compound & case & functional & remark & +2/+1 trap level above the valence band edge of 4H-SiC [eV] \\
\hline
Si dangling bond (backed by three C) with added SH near the interface of SiO2 on the polar faces of 4H-SiC & distance from interface 1 0.8 Å, within 4H-SiC, (0001) Si-face in contact with SiO2 & HSE06 hybrid DFT & one site in one model; one charge is only metastable; a lower structure may be missing; the passivant also bonds to other atoms; this method missed its lab check & -0.28 \\